Simulation summary

compound  space group  case  theory  result
Zn₂CrFeO₅  P6₃/mmc  -  PBE+U  net magnetization 0.89 μB/atom
HfO₂  P4₂/nmc  +3% shear strain between [001] and [100]  GGA-PBEsol  ⟨dNN⟩ 2.054 Å; minimum first-shell coordination distance d_min of Hf 2.052 Å; longest Hf–neighbour distance in the first coordination sphere 2.060 Å